Computed values

Formula  Symmetry  System  Method  Remark  Result
BaAl2Sn2  I4/mmm  (100) surface, 4.7 Å film  PBEsol  -  mean nearest-neighbour (NN) spacing 2.971 angstrom; slab thickness between the outermost nuclei 2.797 angstrom; shortest interatomic distance d_min 2.808 angstrom
ordered Mg0.5Zn0.125Hg0.375F  R-3m  -  r²SCAN+SOC  doubtful: it includes the strain energy of another functional's geometry  formation energy referenced to the R-3m phases of MgHgF2 and MgZnF2 -1.764 meV atom⁻¹
HfPt4S4Se6  C2/m  two-dimensional crystal, 1 monolayer  rVV10  -  VBM depth below vacuum 5.82 eV
chalcopyrite copper indium sulfide  I-42d  palladium-for-indium substitution, 1 in every 8 substituted  PBEsol+DMFT  -  maximum PM-phase persistent d-shell moment 0.069 Bohr magnetons; maximum short-time (τ = 0) d-shell moment 0.621 Bohr magnetons
Pt2Ag3  R-3m  -  optB88-vdW  doubtful: it includes the strain energy of another functional's geometry  E_form -0.02 eV/atom
MgZrNb2O8  P2  V substituting for Zr, 1 in 4  HSE06  doubtful  theoretical largest spacing between adjacent energy levels near the Fermi level 2.960 eV
ZrSnSe4  Cmc21  two-dimensional crystal, 1 monolayer  rVV10  -  cleavage energy Ecl 0.39 J/m2
(001) Y3Ge2Si2 surface  C2/m  thickness t = 6.7 Å  HSEsol  -  theoretical energy gap 0.00 eV
CmAs  -  (001) slab, ~12 Å thick, outermost Cm replaced by Sn  PBEsol  -  workfunction 5.05 eV
Mg2AuGaSe4  I-42m  neutral Ga vacancy, 32-atom cell  MGGAC  doubtful: the moment doesn't fit the electron count, so bands are partly filled on this k-mesh  total spin moment per cell 1.606 Bohr magnetons; max. atomic spin moment ms 0.182 Bohr magnetons
(10-10) YIrBi surface  P-62m  thickness t = 6.6 Å  r2SCAN  -  average DOS within approximately ±0.2 eV of the Fermi level 0.639 states/eV per atom
(110) Ni3AuZn2 surface  P4/mmm  thickness t = 7.9 Å  PBEsol  -  average DOS within approximately ±0.2 eV of the Fermi level 0.510 states/eV per atom
Pd6CuAg3Sb2  Cm  -  r2SCAN  doubtful: it includes the strain energy of another functional's geometry  formation energy referenced to the Cmmm phases of Pd3Ag2Sb and Pd3Cu2Sb 14.12 meV atom⁻¹
ordered BaS0.2Se0.8  Immm  chlorine-for-selenium substitution (site 2 of 2), 1 in every 20 substituted  r²SCAN+D3(BJ)  -  substitution energy E_sub -0.03 eV
(100) La2GeS5 surface  Pbam  thickness t = 3.9 Å  r2SCAN  -  VBM depth below vacuum 6.16 eV
Hf2NbB6  P6/mmm  -  HSE06  -  average DOS within approximately ±0.4 eV of the Fermi level 0.174 states/eV per atom